Calculations on the reaction Y* + 3 F* + 2 NH3(g) → Y vacancy + YF3(NH3)2(g) at a top Y atom (originally bonded to 8 F) on (010) facet of YF3 (surface unit cell of 1.66 nm²) with RPBE//r²SCAN+rVV10 (remark: not checked against measurements) yield an overall reaction energy per atom removed of 1.61 eV.

With harmonic transition-state theory on optB88-vdW//rev-vdW-DF2, we obtain for the CH3C(CH2)C(CH2)CH2* + O* → CH3C(CH)C(CH2)CH2* + OH* step on the (10-15) surface of Ru (remark: the same calculation in rev-vdW-DF2 missed its lab check on barriers) a log10 of the forward rate constant in s⁻¹ (200 °C, per site at unit coverages) of -4.9, a log10 of the forward rate constant in s⁻¹ (300 °C, per site at unit coverages) of -1.7, a log10 of the forward rate constant in s⁻¹ (400 °C, per site at unit coverages) of 0.5 and a log10 of the backward rate constant in s⁻¹ (300 °C, per site at unit coverages) of 0.3.

Calculations on a surface Ru atom (bonded to 6 Al and 4 Ru, and to Br of the adsorbate; 0.1 Å above the adsorbate-free surface's top heavy atom) beside intact adsorbed HBr on bare, unpassivated (110) RuAl (coverage = 1.00/nm2) with r²SCAN ΔSCF on r²SCAN+rVV10 geometries (remark: its lab check passed, but had no case like this; at best metastable, as a reacted form is lower) yield a core-level Ru 3d5/2 binding-energy shift (relative to the substrate's own line) of 0.07 eV, an initial-state part of the Ru 3d5/2 shift (relative to the substrate's own line) of 0.18 eV and a final-state (screening) part of the Ru 3d5/2 shift (relative to the substrate's own line) of -0.11 eV.

With transition-state theory on ωB97M(2)//PBE0-D3(BJ), we obtain for the gas-phase reaction GaH2(OtBu) → GaH2(OH) + Me2C=CH2 (remark: not checked against measurements) a log10 of the high-pressure rate constant in s⁻¹ (200 °C) of -13.7, a log10 of the high-pressure rate constant in s⁻¹ (300 °C) of -8.8 and a log10 of the high-pressure rate constant in s⁻¹ (400 °C) of -5.4.

Calculations on gaseous Si(iPr)F3 (name: trifluoro(isopropyl)silane) with ωB97X-D3(BJ) yield a zero-point energy of 2.835 eV.

Calculations on gaseous WBr2⁻ (sextet, anion of: tungsten dibromide) with ωB97X-D3(BJ) (remark: a ground state's spin is unsure) yield a W-Br distance (center to ligand) of 2.550 Å and a Br-W-Br angle of 180 degrees.

With r²SCAN-D4//ωB97X-D3(BJ), we obtain for the EI fragmentation ReO2(OH) + e⁻ → [OH]⁺ + ReO2 + 2e⁻ (gas phase) (remark: not checked against measurements) a thermochemical threshold energy at 0 K of 18.17 eV.

With r²SCAN + Boltzmann transport with a constant mean free path, we obtain for B3Cr5 (space group I4/mcm, tetragonal) (cell and coordinates from the r²SCAN meta-GGA) (remark: this method missed its lab check) an apparent carrier density from the size of the mean Hall coefficient at 295 K of 4.48 ×10²² cm⁻³ and a Hall mobility at 295 K per nm of mean free path of 1.77 cm²/(V s).

With ωB97M-V//ωB97X-D3(BJ), we obtain for the process BH2(SiH3)(g) + e⁻ → BH(SiH3)(g) + H⁺(g) + 2e⁻ (remark: not checked against measurements) a thermochemical threshold energy at 0 K of 17.79 eV.

Calculations on a vacuum-separated ZrO2 (011) slab containing 4 cation planes and constructed from the non-centrosymmetric orthorhombic structure (space group Pca2_1) (polarization along c, 1 F⁻ adsorbed on the positive surface and 1 O replaced by F on the negative surface per 38 Å² cell) with r²SCAN+rVV10 (remark: not checked against measurements; the k-mesh can miss a band edge) yield an ionisation energy (polarization's positive face) of 8.27 eV, an ionisation energy (polarization's negative face) of 6.47 eV, an electron affinity (polarization's positive face) of 4.14 eV, an electron affinity (polarization's negative face) of 2.34 eV and a calculated band gap (counting any surface states) of 4.13 eV.

With r²SCAN+rVV10, we obtain for the reaction Si-C + CH3OH → Si-OCH3 + H-C of one molecule with one Si-C bond in amorphous SiCN:H with a hydrogen content of 39 at.% (simulation cell Si36N22C28H54) (reactant state with the molecule at one bond selected as typical: 1.9 Å long, 1 N and 3 C on the attacked Si, 1 H and 3 Si on the outgoing C, whose other bonds lie at 104°, 110° and 121° to it) (remark: the glass is a bond-switching model) a distance from the attacked Si to the leaving C of 1.89 Å, a distance from the attacked Si to the molecule's O of 4.85 Å, a distance from the molecule's O to the transferred H of 0.97 Å and a distance from the leaving C to the transferred H of 3.72 Å.

With DFT-PBEsol, we obtain for the band of the skeletal bend at S bonded to C and two Hf (mixed with the skeletal bend at Hf bonded to six O and S; skeletal bend at CH2 bonded to C and S; one mode per cell) at the reacting site after the step OH* + EtSH → SEt* + H2O on OH-covered monoclinic HfO2(-111) (2.3 terminal OH nm⁻², 2.3 bridging OH nm⁻²) (1.3 nm² supercell) (remark: not checked against measurements; the product may have lower forms) an infrared intensity (per cell, field normal to the surface) of 0.6 km/mol.